| Formula | Symmetry | System | Functional | Remark | Density of states within about 0.2 eV of the Fermi level [states/eV per atom] |
|---|---|---|---|---|---|
| Ti3FeIr2 (101) surface | P4/mmm, #123 | 5.6 Å film | DFT-HSE06 | doubtful | 0.369 |
| ZrNbGa | P4/nmm | (100) surface, 9.6 Å film | r²SCAN+D3(BJ)-ATM | - | 0.859 |